First-principles data

DFT-r2SCAN gives CuNiCaP2 (I-4m2) an absorption cross section per unit volume of a small sphere in water from 400 to 700 nm of 16 μm²/μm³ and an absorption cross section per unit volume of a small sphere in water from 700 to 1350 nm of 8.6 μm²/μm³.

DFT-r2SCAN predicts that Zn3Ag7 (C2/m) has an absorption cross section per unit volume of a small sphere in water from 400 to 700 nm of 23 μm²/μm³ and an absorption cross section per unit volume of a small sphere in water from 700 to 1350 nm of 0.77 μm²/μm³.

DFT-r2SCAN gives TaPd2Au (Pmmm) an absorption cross section per unit volume of a small sphere in water from 400 to 700 nm of 13 μm²/μm³ and an absorption cross section per unit volume of a small sphere in water from 700 to 1350 nm of 6.2 μm²/μm³.

DFT-r2SCAN predicts that Sc2MgH2 (I4/mmm) has an absorption cross section per unit volume of a small sphere in water from 400 to 700 nm of 27 μm²/μm³ and an absorption cross section per unit volume of a small sphere in water from 700 to 1350 nm of 5.4 μm²/μm³.